Calculated properties

Calculations on hydrogen transfer from adsorbed CNH to the Si-terminated HfSi(210) surface (b < c < a setting) to form adsorbed CN with rev-vdW-DF2 (remark: not checked against measurements) yield a reaction energy with each species adsorbed separately of -0.01 eV.